DFT results

Co2PI [R-3m] (on the lattice of Fe2PI) was studied in PBEsol, where its theoretical band gap equals 0.0 eV.

MgZnO2 [P4mm] (-1.5% uniaxial strain along [001]) was studied in PET-OMAD-S (machine-learned potential), where its total energy per atom referenced to zero strain equals 1.417 meV per atom and its uniaxial stress (tension positive) equals -3.209 GPa.